Calculated properties

Q: What does PBEsol give for the band of the antisymmetric deformation of CH3 bonded to C (mixed with the scissor of CH2 bonded to C and N; 2 modes per cell) at the reacting site after the step N-Hf(NH2)(NEtMe)2* + NH3 → N-Hf(NH2)2(NEtMe)* + HNEtMe (earlier: Hf(NEtMe)4 binds at N-H and loses NEtMe as HNEtMe, then NH3 replaces the grafted group's NEtMe with NH2, releasing HNEtMe) on β-Si3N4(0001) with 6.0 NH2/nm² and 6.0 NH/nm² (1.5 nm² cell) (remark: such values missed their lab check in r2SCAN+rVV10; the product may have lower forms)?
A: The intensity-weighted mean harmonic frequency is 1420 1/cm.

Task: estimate the r²SCAN+rVV10 result for the band of the Ru-C stretch of CH2 bonded to C and Ru (mixed with the skeletal bend at C bonded to three C and Ru; 2 modes per cell) at the reacting site after the step O-H* + Ru(EtCp)(dmpd) → O-Ru(dmpd)* + EtCpH (dmpd = 2,4-dimethylpentadienyl) on α-cristobalite SiO2(101) surface with 4.9 single silanol groups per nm² (1.6 nm² cell) (remark: such values missed their lab check in r2SCAN+rVV10; the product may have lower forms).
Answer: intensity-weighted mean harmonic frequency 485 1/cm and ν̃_harm with H replaced by ²H 453 1/cm

Task: estimate the r²SCAN+rVV10 result for the band of the rock of CH3 bonded to C (mixed with the wag of CH2 bonded to C and Zn; the 2nd highest in wavenumber of 4 such; one mode per cell) at the reacting site after the step ZnEt2 → ZnEt* + Et* on Rh(111) with no preadsorbed species (1.0 nm² cell) (remark: such values missed their lab check in r2SCAN+rVV10; the product may have lower forms).
Answer: harmonic vibrational frequency 1134 1/cm and ν̃_harm with H replaced by ²H 935 1/cm

Task: estimate the rev-vdW-DF2 result for the band of the C-H stretch of CH3 bonded to Al and Ru (one mode per cell) at the reacting site after the step AlMe3 → AlMe2* + Me* on Ru(0001) with no preadsorbed species (1.0 nm² cell) (remark: such values missed their lab check in r2SCAN+rVV10; the product may have lower forms).
Answer: harmonic vibrational frequency 2888 1/cm

Q: What does r²SCAN+rVV10 give for the band of the O-H stretch of OH bonded to Hf (one mode per cell) at the reacting site before the step O-H* + AlEt3 → O-AlEt2* + C2H6 on hydroxylated monoclinic HfO2(-111) slab carrying 2.3 bridging and 2.3 terminal OH groups per square nanometer (1.3 nm² cell) (remark: such values missed their lab check in r2SCAN+rVV10)?
A: The harmonic vibrational frequency is 3811 1/cm, the 0→1 transition wavenumber (Morse oscillator estimate) is 3625 1/cm and the ν̃_harm with H replaced by ²H is 2774 1/cm.

Task: estimate the rev-vdW-DF2 result for the band of the O-H stretch of OH bonded to Ga (mixed with the O-H stretch of OH bonded to In and Zr; one mode per cell) at the reacting site after the step O-ZrCl3* + H2O → O-ZrCl2(OH)* + HCl (earlier: ZrCl4 binds at O-H and loses Cl as HCl) on amorphous InGaZnO4 surface carrying 6.9 × 10¹⁴ OH/cm² (1.2 nm² cell) (remark: such values missed their lab check in r2SCAN+rVV10; one small patch, and a learned potential made the glass; other bonds also changed, which the equation doesn't show; the product may have lower forms).
Answer: harmonic vibrational frequency 3679 1/cm

Task: estimate the PBEsol result for the band of the bend of SiH bonded to three Si (8 modes per cell) at the reacting site after the step Si-H* + Hf(MeCp)2Me(OMe) → Si-Hf(MeCp)2(OMe)* + CH4 on hydrogen-terminated silicon (100)-(2×1) with one hydrogen atom at each end of every dimer (1.2 nm² cell) (remark: the product may have lower forms).
Answer: intensity-weighted mean harmonic frequency 586 1/cm

Q: What does rev-vdW-DF2 give for the band of the scissor of CH2 bonded to C and Zn (one mode per cell) at the reacting site after the step ZnEt2 → ZnEt* + Et* on Mo(110) with no preadsorbed species (1.1 nm² cell) (remark: such values missed their lab check in r2SCAN+rVV10; the product may have lower forms)?
A: The harmonic vibrational frequency is 1396 1/cm.

Q: What does HSE06 at r²SCAN's lattice give for S on O's site next to a vacancy of Zn in wurtzite ZnO in P63mc (charge 0, Cs symmetry, local vibrational mode: the 2nd highest of 4 found about its light atoms, mostly of atoms other than the defect's S, in a phonon gap) (remark: its lab check passed, but had no case like this)?
A: The harmonic frequency is 377 1/cm.

Task: estimate the r2SCAN result for C replacing O neighboring Mg replacing Zr in baddeleyite (zirconium(IV) oxide) (charge -2, at a 3-fold site of O, C1 symmetry, local vibrational mode: the only one) (remark: its lab check passed, but had no case like this; may lie within the host's longitudinal optical band).
Answer: harmonic frequency 818 1/cm

Task: estimate the HSE06 at r²SCAN's lattice result for Ti replacing Mg neighboring H at an interstitial site in rock-salt magnesium monoxide (charge +1, C3v symmetry, local vibrational mode: the highest of 2, mainly a stretch of Ti-H).
Answer: harmonic frequency 2174 1/cm

Q: What does r²SCAN+rVV10 give for the band of the Ge-S stretch of SH bonded to Ge (2 modes per cell) at the reacting site before the step S-H* + SiMe3(NMe2) → S-SiMe3* + HNMe2 on dimerized Ge(100)-(2×1) slab with one Ge–SH and one Ge–H bond per dimer (all Ge–SH on the same side of the row) (1.3 nm² cell)?
A: The intensity-weighted mean harmonic frequency is 376 1/cm and the ν̃_harm with H replaced by ²H is 372 1/cm.

Task: estimate the r²SCAN+rVV10 result for the band of the bend of OH bonded to two Al (mixed with the bend of OH bonded to two Al and Zn; the 4th highest in wavenumber of 4 such; one mode per cell) at the reacting site after the step O-SiMe3* + ZnEt2 → O-ZnEt* + SiMe3Et (earlier: SiMe3(NMe2) binds at O-H and loses NMe2 as HNMe2) on hydroxylated α-Al2O3(0001) slab bearing 15.3 bridging OH per square nanometer of surface (1.4 nm² cell) (remark: such values missed their lab check in r2SCAN+rVV10; the product may have lower forms; less sure, as it couples to atoms that were held).
Answer: harmonic vibrational frequency 648 1/cm

Task: estimate the rev-vdW-DF2 result for the band of the O-H stretch of weakly hydrogen-bonded OH bonded to two Ir (one mode per cell) at the reacting site after the step Ru(EtCp)2 → C14H17Ru* + H* (Ru(EtCp)2 dissociates at a C-H bond of an ethyl's CH3) on Ir(111)-(2×2)-O (fcc hollow, 1/4 ML) (1.0 nm² cell) (remark: such values missed their lab check in r2SCAN+rVV10; the product may have lower forms).
Answer: harmonic vibrational frequency 3491 1/cm

Task: estimate the HSE06 at r²SCAN's lattice result for Al replacing Y neighboring N replacing O in cubic yttrium sesquioxide in Ia-3 (charge +2, C1 symmetry, local vibrational mode: the highest of 5, mainly a stretch of O-N) (remark: its lab check passed, but had no case like this).
Answer: harmonic frequency 1035 1/cm

Q: What does r2SCAN give for P replacing N neighboring the N self-interstitial in wurtzite gallium mononitride in P63mc (charge +1, C1 symmetry, local vibrational mode: the 2nd highest of 6 found about its light atoms) (remark: may lie within the host's longitudinal optical band)?
A: The harmonic frequency is 763 1/cm and the harmonic LVM frequency (defect nitrogen as ¹⁵N instead of ¹⁴N) is 761 1/cm.